Computed values

A Zn atom (neighbours O at 2.02, 2.03, 2.05, 2.08 and 2.12 Å; nearest metal Zn at 2.92 Å; 3.69 Å from the defect) at interstitial H (charge +1; as a hydroxyl; nearest metals In at 2.7 Å, Zn at 2.7 Å, In at 2.8 Å, In at 2.9 Å and In at 3.2 Å) in amorphous In-Zn oxide (In:Zn = 5:1) was studied in LAK ΔSCF on r²SCAN geometries (remark: not checked against measurements; a learned potential made the glass; includes a lasting rearrangement of the glass; without the cell's charged background, about 0.2 eV higher per unit of positive charge), where its Zn 2p core-level binding energy shift relative to the Zn average in the defect-free film equals -0.37 eV. Within r²SCAN ΔSCF on HSE06 geometries, a Zn atom (bonded to 3 O at 1.85 to 1.94 Å; 2.1 Å from the defect's centre; 1.5 Å into the amorphous In3GaZn2O8 from the interface) at an O vacancy (charge +2; 0.5 Å into the amorphous In3GaZn2O8 from the interface) in a stack of amorphous HfO2 film on amorphous In3GaZn2O8 (remark: atoms' shifts narrowly missed their lab check; one small model of the interface; includes a wider rearrangement of the stack) is found to have a Zn 2p core-electron binding energy shift (ΔCEBE), zeroed at the interior average of the amorphous In3GaZn2O8 film without the defect of 1.20 eV. Within LAK ΔSCF on r²SCAN geometries, a Zn atom (neighbours O at 1.93, 1.97 and 2.01 Å; H at 1.65 Å; nearest metal Zn at 2.77 Å; 1.65 Å from the defect) at interstitial H (charge -1; as H on metal; nearest metals Zn at 1.6 Å, Ga at 1.7 Å, Ga at 3.5 Å, In at 3.5 Å and In at 3.6 Å) in amorphous In-Ga-Zn oxide (In:Ga:Zn = 1:1:2) (remark: not checked against measurements; a learned potential made the glass; usually not the lowest form at this charge; without the cell's charged background, about 0.2 eV higher per unit of positive charge) is found to have a Zn 2p core-level binding energy shift relative to the Zn average in the defect-free film of -0.19 eV. A Zn atom (with a share of the trapped electrons; neighbours O at 1.93, 2.02 and 2.12 Å; nearest metal Zn at 2.51 Å; 2.54 Å from the defect) at interstitial H (charge -1; as a hydroxyl; nearest metals Zn at 2.5 Å, Ga at 2.5 Å, Zn at 2.5 Å, Ga at 2.7 Å and Zn at 3.0 Å) in a-InGaZnO (In:Ga:Zn = 1:3:6) was studied in r²SCAN ΔSCF (remark: not checked against measurements; a learned potential made the glass; metals trap two of the electrons, and in HSE06 such forms are almost never as stable as charge +1; includes a lasting rearrangement of the glass; without the cell's charged background, about 0.2 eV higher per unit of positive charge), where its Zn 2p core-level binding energy shift relative to the Zn average in the defect-free film equals -0.01 eV. A Zn atom (neighbours O at 1.96, 2.00 and 2.14 Å; H at 1.63 Å; nearest metal Ga at 2.86 Å; 1.63 Å from the defect) at an O vacancy holding one H (charge +1; as H on metal; the missing O was bonded to 2 Ga and 2 Zn; nearest metals Zn at 1.9 Å, Ga at 1.9 Å, Zn at 2.4 Å, Ga at 2.4 Å and Zn at 3.4 Å) in amorphous Ga-Zn-O with Ga:Zn = 2:1 was studied in HSE06 ΔSCF on r²SCAN geometries (remark: not checked against measurements; a learned potential made the glass; without the cell's charged background, about 0.2 eV higher per unit of positive charge), where its Zn 2p core-level binding energy shift relative to the Zn average in the defect-free film equals 0.53 eV. A Zn atom (neighbours O at 1.85, 1.86 and 2.01 Å; nearest metal Zn at 2.86 Å; 2.15 Å from the defect) at an O vacancy (charge +2; the missing O was bonded to 1 In and 3 Zn; nearest metals Zn at 1.8 Å, Zn at 2.0 Å, Zn at 2.2 Å, In at 2.4 Å and Ga at 3.5 Å) in a-InGaZnO (In:Ga:Zn = 1:1:4) was studied in HSE06 ΔSCF on r²SCAN geometries (remark: not checked against measurements; a learned potential made the glass; without the cell's charged background, about 0.2 eV higher per unit of positive charge), where its Zn 2p core-level binding energy shift relative to the Zn average in the defect-free film equals 0.68 eV. A random atom in amorphous In-Ga-Zn oxide (In:Ga:Zn = 2:3:1) (defect-free) was studied in HSE06 ΔSCF on r²SCAN geometries (remark: not checked against measurements; a learned potential made the glass), where its site-averaged Zn 2p CLS in 5-fold oxygen coordination (4 sites, site BE minus mean Zn BE in the defect-free film) equals 0.09 eV. Within LAK ΔSCF on r²SCAN geometries, a Zn atom (with a share of the trapped electrons; neighbours O at 1.93, 2.01 and 2.09 Å; nearest metal In at 2.62 Å; 4.12 Å from the defect) at interstitial H (charge -1; as a hydroxyl; nearest metals Ga at 2.4 Å, In at 2.5 Å, Ga at 2.5 Å, Zn at 2.6 Å and Zn at 2.6 Å) in a-InGaZnO (In:Ga:Zn = 5:1:6) (remark: not checked against measurements; a learned potential made the glass; it may ionize in a larger cell; metals trap two of the electrons, and in HSE06 such forms are almost never as stable as charge +1; includes a lasting rearrangement of the glass; without the cell's charged background, about 0.2 eV higher per unit of positive charge) is found to have a Zn 2p core-level binding energy shift relative to the Zn average in the defect-free film of -0.35 eV. The nearest metal to an H on metal at an O vacancy holding one H (charge +1) in amorphous In-Zn oxide (In:Zn = 1:1) was studied in HSE06 ΔSCF on r²SCAN geometries (remark: not checked against measurements; a learned potential made the glass; without the cell's charged background, about 0.2 eV higher per unit of positive charge; some sites aren't minima in HSE06; some sites include a lasting rearrangement of the glass), where its Zn 2p XPS binding-energy shift from the element's average in the defect-free film (mean over 14 Zn-occupied sites) equals 0.36 eV, its Zn 2p binding energy minus its mean value in the defect-free film (minimum over 14 Zn sites) equals 0.12 eV and its Zn 2p chemical shift with respect to the average Zn 2p binding energy in the defect-free film, highest of 14 sites where that atom is zinc equals 1.05 eV. A Zn atom (neighbours O at 1.93, 2.08 and 2.09 Å; H at 1.63 and 2.19 Å; nearest metal Zn at 2.72 Å; 1.63 Å from the defect) at an O vacancy holding two H (charge 0; as two H on metals; the missing O was bonded to 4 Zn; nearest metals Zn at 2.0 Å, Zn at 2.1 Å, Zn at 2.4 Å, Zn at 2.8 Å and Zn at 2.9 Å) in amorphous Ga-Zn-O with Ga:Zn = 1:5 was studied in HSE06 ΔSCF on r²SCAN geometries (remark: not checked against measurements; a learned potential made the glass; includes a lasting rearrangement of the glass), where its Zn 2p core-level binding energy shift relative to the Zn average in the defect-free film equals 0.63 eV. Within r²SCAN ΔSCF, a Zn_Al-C_N pair in wurtzite AlN (P63mc) (charge 0, atom: Zn with 3 N at 1.96 Å and 1 C at 2.24 Å, part of the defect) (remark: such values missed their lab check, which had only other elements; the ground state's spin is unsure) is found to have a ΔEB(Zn 2p) relative to Zn_Al (q = -1) of 1.34 eV, an initial-state contribution to the Zn 2p core-level shift relative to substitutional Zn on the Al site in charge state -1 of 2.03 eV and a final-state component of the Zn 2p CLS (vs. Zn_Al with q = -1) of -0.69 eV. Within HSE06 ΔSCF on r²SCAN geometries, a Zn atom (neighbours O at 1.97, 1.98 and 1.99 Å; H at 1.68 Å; nearest metal Ga at 2.89 Å; 1.68 Å from the defect) at interstitial H (charge -1; as H on metal; nearest metals Zn at 1.7 Å, Zn at 1.7 Å, Ga at 2.6 Å, Ga at 3.0 Å and Zn at 3.6 Å) in a-InGaZnO (In:Ga:Zn = 1:3:2) (remark: not checked against measurements; a learned potential made the glass; usually not the lowest form at this charge; without the cell's charged background, about 0.2 eV higher per unit of positive charge) is found to have a Zn 2p core-level binding energy shift relative to the Zn average in the defect-free film of 0.00 eV. Within LAK ΔSCF on r²SCAN geometries, a Zn atom (neighbours O at 1.89, 1.95, 2.02 and 2.06 Å; nearest metal In at 3.03 Å; 2.35 Å from the defect) at interstitial H (charge +1; as a hydroxyl; nearest metals Zn at 2.4 Å, Zn at 2.4 Å, In at 2.7 Å, In at 2.9 Å and Ga at 3.0 Å) in a-InGaZnO (In:Ga:Zn = 3:1:1) (remark: not checked against measurements; a learned potential made the glass; without the cell's charged background, about 0.2 eV higher per unit of positive charge) is found to have a Zn 2p core-level binding energy shift relative to the Zn average in the defect-free film of 0.27 eV. Within LAK ΔSCF on r²SCAN geometries, a Zn atom (with a share of the trapped electrons; neighbours O at 2.01 and 2.05 Å; nearest metal Zn at 2.43 Å; 2.66 Å from the defect) at interstitial H (charge -1; as a hydroxyl; nearest metals Ga at 2.5 Å, Zn at 2.6 Å, Ga at 2.7 Å, Zn at 2.7 Å and Zn at 2.7 Å) in amorphous Ga-Zn-O with Ga:Zn = 1:2 (remark: not checked against measurements; a learned potential made the glass; metals trap two of the electrons, and in HSE06 such forms are almost never as stable as charge +1; without the cell's charged background, about 0.2 eV higher per unit of positive charge) is found to have a Zn 2p core-level binding energy shift relative to the Zn average in the defect-free film of -0.22 eV. Within r²SCAN ΔSCF, a Zn atom (neighbours O at 1.95, 2.02, 2.03 and 2.04 Å; nearest metal Zn at 3.08 Å; 2.2 Å from the defect) at an O vacancy (charge +2; the missing O was bonded to 2 In and 1 Zn; nearest metals Zn at 2.2 Å, In at 2.6 Å, In at 2.6 Å, Zn at 2.9 Å and In at 3.1 Å) in amorphous In-Ga-Zn oxide (In:Ga:Zn = 3:1:2) (remark: not checked against measurements; a learned potential made the glass; without the cell's charged background, about 0.2 eV higher per unit of positive charge) is found to have a Zn 2p core-level binding energy shift relative to the Zn average in the defect-free film of 0.53 eV. A Zn atom (neighbours O at 1.93, 1.95 and 1.96 Å; H at 1.68 Å; nearest metal Ga at 3.05 Å; 1.68 Å from the defect) at an O vacancy holding one H (charge -1; as H on metal; the missing O was bonded to 2 In, 1 Ga and 1 Zn; nearest metals Zn at 1.9 Å, In at 2.3 Å, In at 2.3 Å, Ga at 2.5 Å and In at 3.4 Å) in amorphous In-Ga-Zn oxide (In:Ga:Zn = 1:2:1) was studied in HSE06 ΔSCF on r²SCAN geometries (remark: not checked against measurements; a learned potential made the glass; it may ionize in a larger cell; metals trap two of the electrons, and in HSE06 such forms are almost never as stable as charge +1; without the cell's charged background, about 0.2 eV higher per unit of positive charge), where its Zn 2p core-level binding energy shift relative to the Zn average in the defect-free film equals -0.06 eV. A Zn atom (neighbours O at 1.91, 1.97, 2.00 and 2.04 Å; nearest metal Zn at 2.66 Å) in amorphous In-Zn-O with In:Zn = 1:5 (undefected host, quenched structure no. 4) was studied in HSE06 ΔSCF on r²SCAN geometries (remark: not checked against measurements; a learned potential made the glass), where its Zn 2p core-level binding energy shift relative to the Zn average in the defect-free film equals -0.10 eV. A Zn atom (bonded to 4 O at 1.89 to 2.08 Å and 1 F at 2.18 Å; bonded to the added F; 6.6 Å into the amorphous InGaZnO4 from the interface) at Sn on Ga's site with added F (charge 0; 5.0 Å into the amorphous InGaZnO4 from the interface) in a stack of SiO2 on InGaZnO4 (both amorphous, model 2) was studied in r²SCAN ΔSCF on HSE06 geometries (remark: atoms' shifts narrowly missed their lab check; one small model of the interface), where its Zn 2p BE shift vs. the same atom without the defect equals -0.24 eV. A Zn atom (neighbours O at 1.88, 1.93, 2.07 and 2.08 Å; nearest metal Ga at 2.85 Å; 2.22 Å from the defect) at an O vacancy (charge +2; the missing O was bonded to 1 In, 2 Ga and 1 Zn; nearest metals Ga at 1.9 Å, Zn at 2.2 Å, In at 2.3 Å, Ga at 2.4 Å and Ga at 3.5 Å) in amorphous In-Ga-Zn oxide (In:Ga:Zn = 1:4:1) was studied in r²SCAN ΔSCF (remark: not checked against measurements; a learned potential made the glass; includes a lasting rearrangement of the glass; without the cell's charged background, about 0.2 eV higher per unit of positive charge), where its Zn 2p core-level binding energy shift relative to the Zn average in the defect-free film equals 0.15 eV. An added Zn atom (bonded to 4 O at 1.92 to 2.11 Å; 2.1 Å into the amorphous Al2O3 from the interface) at Zn on Al's site (charge -1; 2.1 Å into the amorphous Al2O3 from the interface) in a stack of amorphous Al2O3 film on amorphous InGaZn4O7 was studied in PBEsol ΔSCF on HSE06 geometries (remark: atoms' shifts narrowly missed their lab check; one small model of the interface; includes this model's interface dipole), where its Zn 2p core-electron binding energy shift (ΔCEBE), zeroed at the interior average of the amorphous InGaZn4O7 film without the defect equals -0.20 eV, its ΔE_init(Zn 2p) relative to the mean binding energy inside defect-free a-InGaZn4O7 equals -0.52 eV and its ΔBE(Zn 2p), final-state component, w.r.t. avg. BE inside defect-free a-InGaZn4O7 equals 0.32 eV. Within HSE06 ΔSCF on r²SCAN geometries, a Zn atom (neighbours O at 1.97, 1.98 and 2.00 Å; H at 1.61 Å; nearest metal Zn at 2.82 Å; 1.61 Å from the defect) at an O vacancy holding one H (charge +1; as H on metal; the missing O was bonded to 1 In and 3 Zn; nearest metals Zn at 1.7 Å, Zn at 2.2 Å, In at 2.2 Å, Zn at 2.5 Å and Zn at 3.2 Å) in amorphous In-Zn-O with In:Zn = 1:3 (remark: not checked against measurements; a learned potential made the glass; without the cell's charged background, about 0.2 eV higher per unit of positive charge) is found to have a Zn 2p core-level binding energy shift relative to the Zn average in the defect-free film of 0.61 eV. A Zn atom (neighbours O at 1.88, 1.97, 1.98 and 1.99 Å; nearest metal Zn at 3.03 Å) in a-InGaZnO (In:Ga:Zn = 5:1:3) (undefected host, quenched structure no. 5) was studied in LAK ΔSCF on r²SCAN geometries (remark: not checked against measurements; a learned potential made the glass), where its Zn 2p core-level binding energy shift relative to the Zn average in the defect-free film equals -0.15 eV. A Zn atom (neighbours O at 2.05, 2.10, 2.10 and 2.23 Å; H at 1.70 Å; nearest metal Zn at 2.80 Å; 1.7 Å from the defect) at an O vacancy holding one H (charge -1; as H on metal; the missing O was bonded to 2 In and 1 Zn; nearest metals In at 1.4 Å, In at 2.0 Å, Zn at 3.1 Å, Zn at 3.2 Å and In at 3.7 Å) in amorphous In-Zn-O with In:Zn = 2:1 was studied in r²SCAN ΔSCF (remark: not checked against measurements; a learned potential made the glass; metals trap two of the electrons, and in HSE06 such forms are almost never as stable as charge +1; includes a lasting rearrangement of the glass; without the cell's charged background, about 0.2 eV higher per unit of positive charge), where its Zn 2p core-level binding energy shift relative to the Zn average in the defect-free film equals 0.24 eV. The nearest metal to an H on metal at an O vacancy holding one H (charge -1; with two electrons trapped on metals) in am-InGaZnO4 was studied in LAK ΔSCF on r²SCAN geometries (remark: not checked against measurements; a learned potential made the glass; without the cell's charged background, about 0.2 eV higher per unit of positive charge; some sites may ionize in a larger cell; some sites include a lasting rearrangement of the glass; most sites are probably less stable than at charge +1), where its Zn 2p XPS binding-energy shift from the element's average in the defect-free film (mean over 24 Zn-occupied sites) equals 0.01 eV, its Zn 2p binding energy minus its mean value in the defect-free film (minimum over 24 Zn sites) equals -0.56 eV, its Zn 2p chemical shift with respect to the average Zn 2p binding energy in the defect-free film, highest of 24 sites where that atom is zinc equals 0.53 eV, its ΔBE(Zn 2p) vs. the defect-free film's Zn mean, avg. of the 16 sites bonded to 3 O + 1 H equals 0.07 eV and its ΔBE(Zn 2p) vs. the defect-free film's Zn mean, avg. of the 7 sites bonded to 4 O + 1 H equals -0.14 eV.